Calculated properties

V_Zn in monoclinic Zn2GeSiN4 (space group P2_1, #4) (Wyck. 2a, frac. coords. 0.08 0 0.37) was studied in HSE06 (remark: further charges may be stable), where its (4+/2+) defect level above the top of the valence band equals 0.18 eV, its (4+/2+) defect level below the bottom of the conduction band equals 3.98 eV, its (2+/+) defect level above the top of the valence band equals 0.21 eV and its (2+/+) defect level below the bottom of the conduction band equals 3.94 eV.